According to PET-OMat-S (machine-learned potential), the (11-20) surface of Pb3S2Se [P-3m1] (4.2 Å film) has an E_surf of 0.18 J/m^2.